Computed values

Task: estimate the ωB97M-V/C-PCM//B3LYP-D4 result for the NH₃-aided reaction of Si(OH)₃-N(SiH₃)₂ (SiN cluster model) with liquid water to break the Si-N bond (3 added explicit waters, c(etchant) = 1 mol/L, associative path instead of the lowest path located) (remark: this method missed its lab check; ωB97M-V's Si-N barriers are far below those from measured etch rates).
Answer: activation free energy at 25 °C (largest rise from the reactants or any earlier minimum) 89.4 kJ mol⁻¹

Task: estimate the LC-ωPBE-D3(BJ)/SMD//B3LYP-D4 result for water-induced rupture of the Si–Si bond in the model SiGe cluster Si(GeH₃)₂(OH)-SiH₃ in aqueous medium (neat H₂O, direct path not via an adduct, 3 added explicit H₂O) (remark: this method missed its lab check).
Answer: activation free energy at 25 °C (largest rise from the reactants or any earlier minimum) 119.4 kJ mol⁻¹ and log10 of the reaction rate per bond in 1/s from the Eyring equation for pure water at 25 °C -8.1

Task: estimate the PBE0-D3(BJ)/SMD//B3LYP-D4 result for the reaction of the OH⁻ anion with Ga(OH)₂(H₂O)–PH₂ (model compound for GaP) that cleaves the Ga–P linkage in water (1 further explicit water, etchant at 1 mol/L, hydrolysis) (remark: this method missed its lab check; the metal has fewer neighbors than in many solids, so may react far more easily than its film; the metal may hold too few waters; with so few waters the separated reactants lie too high, so the etchant seems too reactive; ωB97M-V's barriers on metals are below measured ones).
Answer: activation free energy at 25 °C (largest rise from the reactants or any earlier minimum) 102.3 kJ mol⁻¹ and per-bond log10 TST rate (rate in s⁻¹) for 1 M etchant at T = 25 °C -5.1

Task: estimate the LC-ωPBE-D3(BJ)/SMD//B3LYP-D4 result for HF-mediated Si–O bond hydrolysis in SiF₃–OSiH₃ (SiO₂ cluster model) in water (3 added explicit waters, c(etchant) = 1 mol/L, associative path instead of the lowest path located) (remark: this method missed its lab check).
Answer: activation free energy at 25 °C (largest rise from the reactants or any earlier minimum) 56.0 kJ mol⁻¹

Task: estimate the ωB97M-V/SMD//B3LYP-D4 result for the wet-etch step in which NH₃ in water breaks the Si-O bond of the SiO₂ cluster model Si(OH)₃-OSi(OH)₃ (extra explicit waters: 3, etchant: 1 M, mechanism: associative) (remark: this method missed its lab check).
Answer: activation free energy at 25 °C (largest rise from the reactants or any earlier minimum) 100.2 kJ mol⁻¹, per-bond log10 TST rate (rate in s⁻¹) for 1 M etchant at T = 25 °C -4.8 and base-10 logarithm of the second-order rate constant per bond in L/(mol·s) from the Eyring equation at 25 °C and infinite dilution -4.8

Task: estimate the ωB97M-V/C-PCM//B3LYP-D4 result for the aqueous-phase reaction of HF with the borosilicate glass cluster model Si(OH)₃-OB(OH)₃⁻ that breaks the Si–O bond (3 added explicit waters, c(etchant) = 1 mol/L, associative path instead of the lowest path located) (remark: this method missed its lab check).
Answer: activation free energy at 25 °C (largest rise from the reactants or any earlier minimum) 71.5 kJ mol⁻¹

Q: What does ωB97M-V/SMD//B3LYP-D4 give for the aqueous Si-Si bond oxidation reaction SiH₂(OH)-SiH₃ + H₂O₂ (cluster model of silicon) (stepwise oxidation mechanism, 3 additional explicit waters, etchant concentration 1 mol/L) (remark: this method missed its lab check)?
A: The activation free energy at 25 °C (largest rise from the reactants or any earlier minimum) is 90.0 kJ mol⁻¹, the per-bond log10 TST rate (rate in s⁻¹) for 1 M etchant at T = 25 °C is -3.0 and the base-10 logarithm of the second-order rate constant per bond in L/(mol·s) from the Eyring equation at 25 °C and infinite dilution is -3.0.

Task: estimate the PBE0-D3(BJ)/SMD//B3LYP-D4 result for the aqueous oxidation of the In-As bond of In(OH)2(H2O)-AsH2 (a cluster model of InAs) by H2O2 with H3O⁺ (3 further explicit waters, etchant at 1 mol/L, its parts already together, an alternative to the lowest path found, multistep oxidation) (remark: this method missed its lab check; the vibrations don't confirm a saddle; the metal has fewer neighbors than in many solids, so may react far more easily than its film; the metal may hold too few waters; ωB97M-V's barriers on metals are below measured ones).
Answer: activation free energy at 25 °C (largest rise from the reactants or any earlier minimum) 105.1 kJ mol⁻¹

Task: estimate the LC-ωPBE-D3(BJ)/SMD//B3LYP-D4 result for hydrolytic cleavage of the germanium–oxygen bond of the GeO₂ model compound Ge(OH)₃-OGe(OH)₃ by H₃O⁺ in aqueous acid (extra explicit waters: 3, etchant: 1 M, mechanism: associative) (remark: this method missed its lab check; probably too high, as the hydronium must stay beside the bond).
Answer: activation free energy at 25 °C (largest rise from the reactants or any earlier minimum) 58.8 kJ mol⁻¹ and per-bond log10 TST rate (rate in s⁻¹) for 1 M etchant at T = 25 °C 2.5

Task: estimate the PBE0-D3(BJ)/SMD//B3LYP-D4 result for the aqueous cleavage of the Ge-Si bond of GeH2-Si on an edge of a ten-atom cage cut from silicon and capped with H, as on a (100) face, with Si elsewhere (a cluster model of SiGe) by HF (microsolvated by 3 additional H2O, c(etchant) = 1 mol/L, direct path without an adduct) (remark: this method missed its lab check; ωB97M-V's barriers for Ge and SiGe are far above those from measured etch rates).
Answer: activation free energy at 25 °C (largest rise from the reactants or any earlier minimum) 176.5 kJ mol⁻¹ and per-bond log10 TST rate (rate in s⁻¹) for 1 M etchant at T = 25 °C -18.1

Q: What does r2SCAN-D4/SMD//B3LYP-D4 give for the aqueous cleavage of the Si-N bond of Si(NH2)3-N(SiH3)2 (a cluster model of silicon nitride) by NH3 (3 further explicit waters, etchant at 1 mol/L, associative path) (remark: this method missed its lab check; ωB97M-V's Si-N barriers are far below those from measured etch rates)?
A: The activation free energy at 25 °C (largest rise from the reactants or any earlier minimum) is 112.6 kJ mol⁻¹ and the per-bond log10 TST rate (rate in s⁻¹) for 1 M etchant at T = 25 °C is -6.9.

Task: estimate the ωB97M-V/SMD//B3LYP-D4 result for the aqueous cleavage of the Ge-N bond of Ge(OH)3-NHGeH3 (a cluster model of germanium oxynitride) by acid hydrolysis with H3O⁺ (extra explicit waters: 3, etchant: 1 M, mechanism: associative) (remark: this method missed its lab check).
Answer: activation free energy at 25 °C (largest rise from the reactants or any earlier minimum) 48.1 kJ mol⁻¹, per-bond log10 TST rate (rate in s⁻¹) for 1 M etchant at T = 25 °C 4.4 and base-10 logarithm of the second-order rate constant per bond in L/(mol·s) from the Eyring equation at 25 °C and infinite dilution 7.0

Q: What does ωB97M-V/SMD//B3LYP-D4 give for H₃PO₄-mediated Si–O bond hydrolysis in Si(OH)F₂–OSi(OH)₃ (SiO₂ cluster model) in water (3 added explicit waters, c(etchant) = 1 mol/L, associative path instead of the lowest path located) (remark: this method missed its lab check)?
A: The activation free energy at 25 °C (largest rise from the reactants or any earlier minimum) is 61.1 kJ mol⁻¹.

Q: What does ωB97M-V/C-PCM//B3LYP-D4 give for Si–O bond cleavage in the silicon oxynitride cluster model Si(NH₂)(OH)₂-OSiH₃ by F⁻ in aqueous solution (extra explicit waters: 3, etchant: 1 M, mechanism: associative) (remark: this method missed its lab check)?
A: The activation free energy at 25 °C (largest rise from the reactants or any earlier minimum) is 58.5 kJ mol⁻¹ and the per-bond log10 TST rate (rate in s⁻¹) for 1 M etchant at T = 25 °C is 2.5.

Task: estimate the ωB97M-V/C-PCM//B3LYP-D4 result for the reaction in which H₂O₂ in water oxidizes the germanium–silicon bond of the SiGe model cluster GeH(GeH₃)(SiH₃)-SiH₃ (stepwise oxidation mechanism, 3 additional explicit waters, etchant concentration 1 mol/L) (remark: this method missed its lab check; ωB97M-V's barriers for Ge and SiGe are far above those from measured etch rates).
Answer: activation free energy at 25 °C (largest rise from the reactants or any earlier minimum) 131.0 kJ mol⁻¹ and per-bond log10 TST rate (rate in s⁻¹) for 1 M etchant at T = 25 °C -10.2

Q: What does ωB97M-V/C-PCM//B3LYP-D4 give for the aqueous cleavage of the Ge-H bond of GeH(GeH3)2-H (a cluster model of germanium) by water (helped by HF) (microsolvated by 3 additional H2O, c(etchant) = 1 mol/L, direct path without an adduct) (remark: this method missed its lab check; ωB97M-V's barriers for Ge and SiGe are far above those from measured etch rates)?
A: The activation free energy at 25 °C (largest rise from the reactants or any earlier minimum) is 166.9 kJ mol⁻¹ and the per-bond log10 TST rate (rate in s⁻¹) for 1 M etchant at T = 25 °C is -16.4.

Q: What does ωB97M-V/C-PCM//B3LYP-D4 give for Ge-F bond rupture in [GeF₄-F]⁻ by H₃O⁺ attack (aqueous acid hydrolysis) (extra explicit waters: 3, etchant: 1 M, mechanism: associative) (remark: this method missed its lab check)?
A: The activation free energy at 25 °C (largest rise from the reactants or any earlier minimum) is 58.2 kJ mol⁻¹ and the per-bond log10 TST rate (rate in s⁻¹) for 1 M etchant at T = 25 °C is 2.6.

Task: estimate the ωB97M-V/C-PCM//B3LYP-D4 result for Ge–O scission by HF(aq) + H₃O⁺(aq) in the GeF₃-OSiH₃ cluster representing the oxide of SiGe (3 extra explicit H2O, [preassociated etchant] = 1 M, associative mechanism) (remark: this method missed its lab check; rough, as its top isn't a saddle).
Answer: activation free energy at 25 °C (largest rise from the reactants or any earlier minimum) 54.8 kJ mol⁻¹ and log10(k_Eyring/s⁻¹) per bond at 25 °C with 1 mol/L pre-associated etchant 3.2

Q: What does ωB97M-V/SMD//B3LYP-D4 give for the reaction of the OH⁻ anion with SiH₂(GeH₃)–GeH₃ (model compound for SiGe) that cleaves the Si–Ge linkage in water (extra explicit waters: 3, etchant: 1 M, mechanism: associative) (remark: this method missed its lab check; ωB97M-V's barriers for Ge and SiGe are far above those from measured etch rates)?
A: The activation free energy at 25 °C (largest rise from the reactants or any earlier minimum) is 51.8 kJ mol⁻¹, the per-bond log10 TST rate (rate in s⁻¹) for 1 M etchant at T = 25 °C is 3.7 and the base-10 logarithm of the second-order rate constant per bond in L/(mol·s) from the Eyring equation at 25 °C and infinite dilution is 3.7.

Task: estimate the ωB97M-V/C-PCM//B3LYP-D4 result for the aqueous cleavage of the P-O bond of [PH(O)2-OPH(O)2]²⁻ by water (neat H₂O, associative path, 3 added explicit H₂O) (remark: this method missed its lab check; continuum solvation is poor at so high a charge).
Answer: activation free energy at 25 °C (largest rise from the reactants or any earlier minimum) 128.1 kJ mol⁻¹ and log10 of the reaction rate per bond in 1/s from the Eyring equation for pure water at 25 °C -9.6

Q: What does LC-ωPBE-D3(BJ)/SMD//B3LYP-D4 give for Ge-H oxidation of GeH(GeH₃)₂-H (Ge cluster model) by H₂O₂(aq) (extra explicit H2O: 2, etchant: 1 mol/L, mechanism: one-step oxidation) (remark: this method missed its lab check; B3LYP-D4 and ωB97M-V disagree, so the saddle may be misplaced; ωB97M-V's barriers for Ge and SiGe are far above those from measured etch rates)?
A: The activation free energy at 25 °C (largest rise from the reactants or any earlier minimum) is 181.8 kJ mol⁻¹ and the per-bond log10 TST rate (rate in s⁻¹) for 1 M etchant at T = 25 °C is -19.1.

Task: estimate the r2SCAN-D4/SMD//B3LYP-D4 result for the aqueous cleavage of the Si-O bond of Si(OH)2-O in the ring Si(OH)2O(Si(OH)2O)3 (a cluster model of SiO2) by HF (3 further explicit waters, etchant at 1 mol/L, an alternative to the lowest path found, associative path) (remark: this method missed its lab check).
Answer: activation free energy at 25 °C (largest rise from the reactants or any earlier minimum) 55.7 kJ mol⁻¹

Task: estimate the PBE0-D3(BJ)/SMD//B3LYP-D4 result for hydrolytic Si–O cleavage facilitated by aqueous ethylenediamine in a Si(OH)₂F-OSiH₃ cluster representing SiO₂ (3 added explicit waters, c(etchant) = 1 mol/L, associative path instead of the lowest path located) (remark: this method missed its lab check).
Answer: activation free energy at 25 °C (largest rise from the reactants or any earlier minimum) 52.6 kJ mol⁻¹

Task: estimate the LC-ωPBE-D3(BJ)/SMD//B3LYP-D4 result for the aqueous Si-Si cleavage reaction between HF and the Si(OH)₃-SiH₃ cluster model of silicon (no further explicit waters, etchant at 1 mol/L, direct path with no adduct) (remark: this method missed its lab check).
Answer: activation free energy at 25 °C (largest rise from the reactants or any earlier minimum) 166.1 kJ mol⁻¹ and per-bond log10 TST rate (rate in s⁻¹) for 1 M etchant at T = 25 °C -16.3

Task: estimate the ωB97M-V/C-PCM//B3LYP-D4 result for the aqueous cleavage of the Si-O bond of SiH(OSiH3)2-OSiH3 (a cluster model of hydrogen silsesquioxane) by acid hydrolysis with H3O⁺ (3 further explicit waters, etchant at 1 mol/L, associative path) (remark: this method missed its lab check; probably too high, as the hydronium must stay beside the bond).
Answer: activation free energy at 25 °C (largest rise from the reactants or any earlier minimum) 91.4 kJ mol⁻¹ and per-bond log10 TST rate (rate in s⁻¹) for 1 M etchant at T = 25 °C -3.2

Task: estimate the PBE0-D3(BJ)/SMD//B3LYP-D4 result for the aqueous reaction of water with the SiGeSn model cluster SiH₂(OH)-SnH₃ that breaks the Si–Sn bond (neat H₂O, direct path not via an adduct, 3 added explicit H₂O) (remark: this method missed its lab check).
Answer: activation free energy at 25 °C (largest rise from the reactants or any earlier minimum) 55.8 kJ mol⁻¹ and log10 of the reaction rate per bond in 1/s from the Eyring equation for pure water at 25 °C 3.0

Task: estimate the r2SCAN-D4/SMD//B3LYP-D4 result for the aqueous cleavage of the Si-O bond of Si(CH3)3-OSiH3 (a cluster model of a low-k organosilicate) by water (helped by H2PO4⁻) (microsolvated by 3 additional H2O, c(etchant) = 1 mol/L, direct path without an adduct) (remark: this method missed its lab check).
Answer: activation free energy at 25 °C (largest rise from the reactants or any earlier minimum) 130.9 kJ mol⁻¹ and per-bond log10 TST rate (rate in s⁻¹) for 1 M etchant at T = 25 °C -10.1

Q: What does ωB97M-V/C-PCM//B3LYP-D4 give for the Si(NH₂)₃-NH₂ + 2 HF reaction in water (Si–N cleavage, silicon nitride cluster model) (3 extra explicit H2O, [preassociated etchant] = 1 M, associative mechanism) (remark: this method missed its lab check; ωB97M-V's Si-N barriers are far below those from measured etch rates)?
A: The activation free energy at 25 °C (largest rise from the reactants or any earlier minimum) is 32.2 kJ mol⁻¹ and the log10(k_Eyring/s⁻¹) per bond at 25 °C with 1 mol/L pre-associated etchant is 7.2.

Task: estimate the ωB97M-V/C-PCM//B3LYP-D4 result for the aqueous reaction of the OH⁻ ion with Sn(OH)₃-NHSn(OH)₃ (a model cluster for the oxidised surface of tin nitride) that breaks the Sn–N bond (3 additional explicit water molecules, 1 M etchant, hydrolysis) (remark: this method missed its lab check; the metal has fewer neighbors than in many solids, so may react far more easily than its film; the metal may hold too few waters; ωB97M-V's barriers on metals are below measured ones; forms with a further bridge, which can be much lower, were left out).
Answer: activation free energy at 25 °C (largest rise from the reactants or any earlier minimum) 54.2 kJ mol⁻¹ and per-bond log10 TST rate (rate in s⁻¹) for 1 M etchant at T = 25 °C 3.3